DFT results

K2 Mg1 Sb1 (space group No. 129) | r2SCAN | width of the clear window above the lowest plasmon 1.13 eV | width of the hyperbolic range of photon energy 0.33 eV | chroma C* 13 | lightness L* 47 | redness a* -1 | yellowness b* -13
Cu1 Sc1 Sn1 (space group No. 216) | r2SCAN | volume 19.8 Å³/atom
Pb6 Te8 Zr1 (space group No. 225) | r²SCAN+rVV10 | formation energy -0.57 eV/atom
N6 Ti7 (space group No. 148) | linear response in r²SCAN | electron-phonon coupling λ 0.40
Hg2 K1 (space group No. 74) | r2SCAN | phonon-limited resistivity at 300 K along the best direction in r2SCAN 48.54 μΩ cm | ratio of the highest to the lowest resistivity by direction in r2SCAN 1.37 | phonon-limited resistivity at 77 K by Ziman's formula in r2SCAN 14.13 μΩ cm | rise of the phonon-limited resistivity with temperature at 300 K in r2SCAN 0.335 % per K | Drude lifetime of the electrons at 300 K in r2SCAN 4.7 fs | plasma energy in r2SCAN 4.28 eV
Ba1 Bi2 Li6 Te1 (space group No. 160), temperature: 300 | Boltzmann equation in r²SCAN+rVV10 (remark: relaxed again to a volume 10% larger than its try's) | mean lattice thermal conductivity at 300 K by the Boltzmann equation in r2SCAN 1.36 W/(m K) | lattice thermal conductivity in its worst direction at 300 K by the Boltzmann equation in r2SCAN 1.11 W/(m K) | ratio of the best direction's lattice thermal conductivity to the worst's at 300 K by the Boltzmann equation in r2SCAN 1.33 | mean width of the phonons, as a share of their frequency, at 300 K by the Boltzmann equation in r2SCAN 6.07 % | share of the lattice thermal conductivity that is tunnelling between modes at 300 K by the Boltzmann equation in r2SCAN 16.33 %
RuC (space group F-43m) | r2SCAN | density 8.07 g/cm³ | energy above competing phases 367 meV/atom | cohesive energy 6.59 eV/atom
Fe2 O3 (space group No. 12) | r²SCAN+U | bulk modulus 173 GPa; vs observed: Fe2 O3 (haematite, R-3c): bulk modulus = 222 GPa (298 K, isothermal, K' fixed at 4.53, X-ray diffraction)
ZnNi(BO3)2 (space group R-3) | r2SCAN | calculated band gap 1.46 eV
Li1 O8 Sb3 (space group No. 14) | r2SCAN | formation energy -1.65 eV/atom
cubic inverse Heusler Mn2IrGa | OFR2 | largest atomic moment 3.09 μB | magnetisation 0.46 T | size of the spin polarisation at Fermi level 99 %
B9 Os1 Re3 Ru2 (space group No. 156) | r2SCAN | shear modulus 245 GPa | Young's modulus 594 GPa
Ag1 Cd3 (110) surface (space group No. 221) | r2SCAN | surface energy 0.59 J/m2
Ge4 Ir3 Sn3 (space group No. 229) | r2SCAN | volume 18.4 Å³/atom
B3 Ca1 H1 O6 (space group No. 33) | GW (G0W0 from r²SCAN) | calculated band gap 8.97 eV
BaNbO2N (space group Pmc21) | r²SCANh | calculated least direct gap 2.79 eV | density 6.39 g/cm³